Simulation summary

formula, symmetry, method, result
sodium lithium thallium bromide (NaLiTlBr3), P21/m, r²SCAN+rVV10, electron density of states mass 0.75 m_e; effective density of conduction states at 300 K 1.6e+19 per cm³; distance to the next conduction band 0.39 eV; hole mass 1.7 m_e; hole density of states mass 2.9 m_e; effective density of valence states at 300 K 1.3e+20 per cm³
lithium tin oxide (Li4Sn3O8), R-3m, r2SCAN, electron density of states mass 0.39 m_e; effective density of conduction states at 300 K 6.1e+18 per cm³; distance to the next conduction band 2.59 eV; hole mass 5.3 m_e; hole density of states mass 22 m_e; effective density of valence states at 300 K 2.6e+21 per cm³
Sr(VO)2(AsO4)2, P212121, r²SCAN+U, electron density of states mass 5.0 m_e; effective density of conduction states at 300 K 2.8e+20 per cm³; distance to the next conduction band of its spin 0.02 eV; hole density of states mass 14 m_e; effective density of valence states at 300 K 1.3e+21 per cm³; distance to the next valence band of its spin 0.00 eV
cesium americium fluoride (Cs3AmF8), I4/mmm, r2SCAN, electron density of states mass 20 m_e; effective density of conduction states at 300 K 2.3e+21 per cm³; distance to the next conduction band of its spin 0.00 eV; distance to the conduction bottom of the other spin 1.40 eV; hole mass 16 m_e; hole density of states mass 8.9 m_e
HoCrO4, I4122, r²SCAN+U, electron density of states mass 6.0 m_e; effective density of conduction states at 300 K 3.7e+20 per cm³; distance to the next conduction band of its spin 0.24 eV; distance to the conduction bottom of the other spin 0.65 eV; hole mass 5.2 m_e; hole density of states mass 7.8 m_e
olivine-type NaTbGeO4, -, r2SCAN, electron density of states mass 0.44 m_e; effective density of conduction states at 300 K 7.4e+18 per cm³; distance to the next conduction band 1.15 eV; hole mass 3.3 m_e; hole density of states mass 6.6 m_e; effective density of valence states at 300 K 4.2e+20 per cm³
rubidium potassium gold phosphide (RbKAu4P2), I-4m2, r²SCAN+rVV10, electron density of states mass 1.3 m_e; effective density of conduction states at 300 K 3.8e+19 per cm³; distance to the next conduction band 0.31 eV; hole mass 0.31 m_e; hole density of states mass 1.3 m_e; effective density of valence states at 300 K 3.6e+19 per cm³
barium magnesium iron hydride (BaMg2FeH8), P-3m1, r2SCAN, electron density of states mass 1.7 m_e; effective density of conduction states at 300 K 5.5e+19 per cm³; distance to the next conduction band 1.32 eV; hole mass 6.0 m_e; hole density of states mass 14 m_e; effective density of valence states at 300 K 1.3e+21 per cm³
C10H8N4O3S, P21, r²SCAN+rVV10, electron density of states mass 5.5 m_e; effective density of conduction states at 300 K 3.2e+20 per cm³; distance to the next conduction band 0.04 eV; hole mass 10 m_e; hole density of states mass 14 m_e; effective density of valence states at 300 K 1.3e+21 per cm³
rubidium potassium vanadium fluoride (Rb2KVF6), P-1, r²SCAN+U, electron density of states mass 16 m_e; effective density of conduction states at 300 K 1.6e+21 per cm³; distance to the next conduction band of its spin 2.17 eV; distance to the conduction bottom of the other spin 1.24 eV; hole density of states mass 20 m_e; effective density of valence states at 300 K 2.3e+21 per cm³
barium iron oxide (BaFe4O7), P63/m, r²SCAN+U, electron density of states mass 8.1 m_e; effective density of conduction states at 300 K 5.8e+20 per cm³; distance to the next conduction band of its spin 0.03 eV; hole mass 2.0 m_e; hole density of states mass 4.0 m_e; effective density of valence states at 300 K 2e+20 per cm³
C24H24N6O8S2Zn, P-1, r²SCAN+rVV10, electron density of states mass 5.3 m_e; effective density of conduction states at 300 K 3.1e+20 per cm³; distance to the next conduction band 0.09 eV; hole mass 2.6 m_e; hole density of states mass 2.6 m_e; effective density of valence states at 300 K 1e+20 per cm³
SrCo2(HAsO4)(AsO4)(OH)·H2O, P21/c, r²SCAN+U, electron density of states mass 0.47 m_e; effective density of conduction states at 300 K 8.2e+18 per cm³; distance to the next conduction band of its spin 0.24 eV; hole mass 47 m_e; hole density of states mass 14 m_e; effective density of valence states at 300 K 1.4e+21 per cm³
LiTlSnTe2, C2/m, r²SCAN+rVV10, electron density of states mass 0.40 m_e; effective density of conduction states at 300 K 6.4e+18 per cm³; distance to the next conduction band 0.93 eV; hole mass 0.45 m_e; hole density of states mass 0.74 m_e; effective density of valence states at 300 K 1.6e+19 per cm³
potassium thallium plutonium oxide (K2TlPu3O12), R-3m, r2SCAN, electron density of states mass 3.3 m_e; effective density of conduction states at 300 K 1.5e+20 per cm³; distance to the next conduction band of its spin 0.23 eV; distance to the conduction bottom of the other spin 0.07 eV; hole mass 3.5 m_e; hole density of states mass 2.4 m_e
holmium yttrium silver sulfide (HoY2Ag3S6), C2/m, r²SCAN+rVV10, electron density of states mass 2.9 m_e; effective density of conduction states at 300 K 1.2e+20 per cm³; distance to the next conduction band 0.05 eV; hole mass 0.65 m_e; hole density of states mass 4.4 m_e; effective density of valence states at 300 K 2.3e+20 per cm³